DFT results

Compound; Symmetry; Method; Resistivity at 300 K of a square wire 8 nm wide [μΩ cm]
sodium iridium arsenide Na3Ir4As4; I-43m, no. 217; DFT (PBEsol); 76.4